Compound & System & Theory & Remark & O K-edge absorption onset at a cross section of 0.25 Mb [eV] & Centre of gravity of the oxygen K-edge X-ray absorption spectrum over 528–548 eV [eV] & Energy position of peak 1 of 2 in the O K-edge X-ray absorption near-edge structure [eV] & Position of the 2nd of 2 oxygen K-edge absorption peaks [eV] \\
\hline
InGaZnO$_4$ in the amorphous state & O atom (neighbours Ga at 1.87 Å (which has 5 O), Ga at 1.91 Å (4 O), In at 2.19 Å (5 O), In at 2.38 Å (6 O)), defect-free quenched configuration #3, spectral broadening 1 eV, measured ZnO peak used as the energy calibration standard & r²SCAN with half a core hole & such values missed their lab check; a learned potential made the glass & 532.49 & 539.16 & 534.9 & 540.8 \\